Compound	Symmetry	Method	NLO coefficient d_powder [pm/V]	Maximum second-order NLO coefficient d for co-polarized fundamental and SH waves [pm/V]	Miller's delta [pm/V]
MgBa₂As₂	Cmc2₁	r²SCAN	10.7	19.3	0.031